First-principles data

optB88-vdW gives a Sb_{Te} center in rhombohedral PbSnSe₂Te [R3m] (1 of 7 replaced) a density of states within about 0.4 eV of the Fermi level of 0.468 states/eV per atom.